TiPtNiHg (space group I-4m2)
functional: LAK
DOS within ~0.2 eV of EF: 0.720 states/eV per atom
avg. Fermi velocity vF: 1.564 10⁵ m/s

Ni4In3Sn2Sb (space group P3m1), -2.4% biaxial strain in the (0001) plane
functional: PBEsol+DMFT
long-time d-shell moment in the paramagnet (maximum over sites): 0.031 Bohr magnetons
maximum equal-time d-shell moment: 0.961 Bohr magnetons
mass enhancement m*/m: 1.161

Ca3Pt2Sr2 (space group C2/m)
functional: DFT-HSE06
DOS within ~0.2 eV of EF: 0.319 states/eV per atom
arithmetic mean of the Voigt and Reuss shear moduli: 14.27 GPa
VRH Young's modulus: 36.46 GPa
Poisson's ratio from the Hill-averaged bulk and shear moduli: 0.277
longitudinal wave velocity of the polycrystalline aggregate: 3.025 km s⁻¹
transverse elastic wave velocity in the polycrystal: 1.680 km s⁻¹

AgMg5 (space group I4/mcm), keeping the AgIn5 lattice
functional: DFT-HSE06
DOS within ~0.4 eV of EF: 0.362 states/eV per atom

GeNi3PdSi3 (space group R3)
functional: DFT-r2SCAN
formation energy per atom: -0.25 eV/atom

InPd2Sn (space group P4/mmm)
functional: DFT-HSE06
calculated Eg: 0.00 eV

FeHf2P2Pd (space group P-4m2)
functional: PET-OMat-S (machine-learned potential)
B0: 150 GPa

GeTi8 (space group I4/mmm), +2% [110] uniaxial strain
functional: DFT-r2SCAN
average volume per atom: 16.8 Å³ per atom

Co6Nb7 μ phase
functional: DFT-r2SCAN
DOS within ~0.4 eV of EF: 1.009 states/eV per atom

MgPb3S3Se (space group R3m), +4.5% biaxial strain in the (0001) plane, other dimensions held
functional: BLYP
calculated direct gap Eg,dir: 1.234 eV

higher manganese silicide Mn4Si7, +1.6% [001] uniaxial strain
functional: DFT-HSE06
calculated Eg: 1.43 eV
measured: unstrained Mn4Si7 (P-4c2): band gap 0.6 eV (from intrinsic conduction above 500 C, compositions MnSi1.73 to MnSi1.75)

Ni7PtSi8 (space group Cm)
functional: PET-OMat-S (machine-learned potential)
average volume per atom: 12.6 Å³ per atom

Y3SiN (space group Pm-3m)
functional: DFT-r2SCAN
lowest Γ-point phonon frequency excluding acoustic modes (imaginary reported as negative): 139.8 cm⁻¹

Fe5Sn (space group P4/mmm)
functional: AM05
DOS within ~0.2 eV of EF: 0.768 states/eV per atom
spin polarization P close to the Fermi level: -36.84 %
maximum atom-resolved spin moment: 2.628 Bohr magnetons

Y3Co7Pd2 (space group R-3m)
functional: DFT-PBEsol
B0: 146 GPa

Al5Sb3Te3 (space group Pmm2)
functional: PET-OMat-S+D3(BJ) (machine-learned potential)
arithmetic mean of the Voigt and Reuss shear moduli: 21.77 GPa
VRH Young's modulus: 55.08 GPa
Poisson's ratio from the Hill-averaged bulk and shear moduli: 0.265
longitudinal wave velocity of the polycrystalline aggregate: 3.930 km s⁻¹
transverse elastic wave velocity in the polycrystal: 2.222 km s⁻¹
ΘD (elastic): 236.2 K